First-principles data

Compound; System; Theory; Remark; Result
H-terminated Ge(100)-(2×1), one H per surface dimer atom; reaction Ge-H* + SiH4 → Ge-SiH3* + H2, 1.28 nm² cell, gas at 10 Pa; transition-state theory on rev-vdW-DF2//r2SCAN+rVV10; "this method missed its lab check on sticking probabilities; other bonds change too"; "Ea(from adsorbed state, 250 °C) in the Arrhenius rate law 1.52 eV; lg(k/s⁻¹) for the reaction starting from the adsorbed state, 250 °C -2.9; log10(k_rev/s⁻¹) at 250 °C -7.5; lg of the reactive collision probability at the surface at 250 °C -15.9"
amorphous Si3N4 with 4.3 NH2 and 4.3 NH per nm²; band of the N-H stretch of NH bonded to two Si (2 modes per cell), 1.2 nm² cell; rev-vdW-DF2; "not checked against measurements; one small patch, and a learned potential made the glass"; IR band intensity per simulation cell (electric field along the surface normal) 4.6 km/mol
the reaction SiF4* → SiF3* + F* on Mo(321) precovered with 16.2 Si per nm²; 1.11 nm² cell; optB88-vdW//rev-vdW-DF2; "the same calculation in rev-vdW-DF2 missed its lab check on clean surfaces' barriers; the surface itself rearranges"; reverse activation energy relative to the separately adsorbed products 1.46 eV
SiHCl3 adsorbed on the Cu (111) facet; -; r2SCAN+rVV10//rev-vdW-DF2; the same calculation in rev-vdW-DF2 missed its lab check on binding energies; "Gibbs free energy change on adsorption (harmonic) at 200 °C and 10 Pa 0.68 eV; Gibbs free energy change on adsorption (harmonic) at 300 °C and 10 Pa 0.92 eV; Gibbs free energy change on adsorption (harmonic) at 400 °C and 10 Pa 1.15 eV"
Mo interstitial inside the layer of free-standing monolayer 2H-MoS2; -; rev-vdW-DF2; -; lowest-energy charge state for a mid-gap Fermi level 0.00 e
non-crystalline In-Zn oxide of metal composition In:Zn = 1:3; "O atom (bonded to 2 In and 2 Zn; 2.80 Å from the defect) at an O vacancy (charge +2; the missing O was bonded to 4 Zn; nearest metals Zn at 2.4 Å, Zn at 2.5 Å, Zn at 2.6 Å, Zn at 2.6 Å and Zn at 3.3 Å)"; HSE06 on r2SCAN geometries; "such values missed their lab check; a learned potential made the glass; includes a lasting rearrangement of the glass"; ¹⁷O quadrupole coupling constant (C_Q) -2.30 MHz
atomic O adlayer on the Si-terminated ZrSi2(021) surface (c < a < b); 0.92 nm² cell; RPBE//rev-vdW-DF2; not checked against measurements; "ΔEf per adsorbate at 1.1 nm^-2 vs. O2(g), mean -3.43 eV; ΔEf per adsorbate at 4.4 nm^-2 vs. O2(g), mean -3.30 eV"
reaction chain-C6* → CCCC* + C2* on Si-terminated MnP-type RhSi(011) (axes b < a < c); chain-C6: a chain of bare carbon atoms; harmonic transition-state theory on rev-vdW-DF2; this method missed its lab check on barriers; "log10 of the forward rate coefficient in s⁻¹ at 200 °C -4.4; log10 of the forward rate coefficient in s⁻¹ at 300 °C -1.3; log10 of the forward rate coefficient in s⁻¹ at 400 °C 0.9; log₁₀(k_−1/s⁻¹), reverse step, per site with θ = 1 for each reacting adsorbate, T = 300 °C 3.1"